First-principles data

Formula  Space group  Case  Method  Remark  Result
A15 V3Sn  Pm-3n  substitutional Sb on the Sn site, substitution level 1/8  HSE06  -  density of states N(E) averaged over approximately E_F ± 0.4 eV 0.801 states/eV per atom
Sn3Ge2Si3  P3m1  neutral Si on the Sn site (site 2 of 3), simulation box of 32 atoms  PBEsol  -  density of states N(E) averaged over approximately E_F ± 0.4 eV 0.197 states/eV per atom
Sn2Si4GeC  Pm  -  r2SCAN  -  atomic volume 21 Å³ per atom
Ti3NbC2N2  R3m  substitutional S on the C site (next to 6 Ti), substitution level 1/8  PBEsol  -  density of states N(E) averaged over approximately E_F ± 0.4 eV 0.358 states/eV per atom
Ag3Cu7  Pmmm  -  PET-OMAD-S (machine-learned potential)  without LO-TO splitting  highest phonon wavenumber at q = 0 (without LO–TO splitting) 242 cm-1
Ni3AgCu4  Pmm2  neutral Ni vacancy (next to 6 Cu and 6 Ni), 32-atom cell  r2SCAN  doubtful  net magnetic moment of the simulation cell (spin only) 3.922 Bohr magnetons
ZrIn3  I4/mmm  (100) surface, 10.6 Å film  PBEsol  -  surface energy per unit area 1.3 J m-2
Ca2Ir2Ga(1 0 0) slab  Immm  6.0-Å-thick slab  r2SCAN  -  mean NN distance 2.667 Å; separation of the film's two opposite outermost atomic planes 4.314 Å; closest atom–atom distance 2.458 Å
TaMo3S4Te4  Pm  substitutional Sb on the Te site (site 3 of 4), substitution level 1/8  r2SCAN+rVV10  -  unit-cell parameter a 5.843 Å; b-axis length 3.346 Å; lattice constant c 13.72 Å; average distance from the dopant site to its 3 nearest neighbors 2.804 Å; volume change per atom -0.292 %
Sn5Se5S  C2/m  -  r2SCAN  -  closest atom–atom distance 2.821 Å
Ni5Ge  Cmmm  -  LDA  -  density of states N(E) averaged over approximately E_F ± 0.2 eV 1.250 states/eV per atom; spin polarisation of the electronic states near the Fermi level -28.60 %; maximum spin magnetic moment on a single atom 0.173 Bohr magnetons
Sc3PdGa5  P-62m  substitutional Pb on the Ga site (12-fold site), 6.67% Pb-doped  optB88-vdW  -  density of states N(E) averaged over approximately E_F ± 0.4 eV 0.352 states/eV per atom